{"formula": "hafnon (hafnium silicate)", "case": "Ni_Hf, charge 0, spin 1, about C1 symmetry, nucleus: O with 1 Si at 1.61 Å, 1 Ni at 2.04 Å and 1 Hf at 2.21 Å, 2.04 Å from the atom with the most spin", "xc": "HSE06", "p contribution to the site's PAW-sphere spin magnetisation [electrons]": 0.024}
{"formula": "the gas-phase abstraction RhH(PF3)4 + Cl → Rh(PF3)4 + HCl", "xc": "transition-state theory with Eckart tunneling on r²SCAN-D4//ωB97X-D3(BJ)", "remark": "not checked against measurements; in ωB97M-V at 300 °C it's limited by collisions, so only an upper bound; overstated, as the saddle lies below the reactants", "log10(k_∞/cm³ molecule⁻¹ s⁻¹) at 100 °C": -9.4, "log10(k_∞/cm³ molecule⁻¹ s⁻¹) at 200 °C": -9.4, "log10(k_∞/cm³ molecule⁻¹ s⁻¹) at 300 °C": -9.3, "log10(k_∞/cm³ molecule⁻¹ s⁻¹) at 400 °C": -9.3}
{"formula": "polar orthorhombic ZrO₂ whose cation sites are 6.25% Al and 3.12% Si, with 1.56% of the O sites vacant to compensate", "case": "σ = 0, Zr₂₉Al₂SiO₆₃ SQS (one configuration), homogeneous P reversal through Pbcm, O anions traversing the metal planes", "xc": "PBEsol", "remark": "the same calculation in r2SCAN+rVV10 missed its lab check; the polar phase is strongly distorted; real films switch at far lower fields", "homogeneous-switching coercive field from the path's steepest slope, forward [MV/cm]": 14.2, "intrinsic E_c from the steepest slope of the path (backward) [MV/cm]": 29.2}
{"formula": "initially clean Al(111) surface with Cl at a coverage of 14.5 × 10¹⁴ cm⁻²", "case": "recoil ejection of AlCl from the surface, kick along the outward normal to the group fragment of 1 Al and 1 Cl as a whole with ligands that it shared with its neighbours, which has 8 Al-Al and 1 Cl-Al bonds to the surface and whose Al lies 5.68 Å below the highest atom, 0.83 nm² cell at 0 K, one trajectory after a recoil of 11.31 eV, the departing fragment being the kicked atoms with any ligands that hung on them, less any that have broken away", "xc": "r²SCAN molecular dynamics", "μ of the departing fragment within its integration spheres at 377.68 fs [μB]": 0.00, "μ of the departing fragment within its integration spheres at 420.14 fs [μB]": 0.00, "μ of the departing fragment within its integration spheres at 470.41 fs [μB]": 0.00}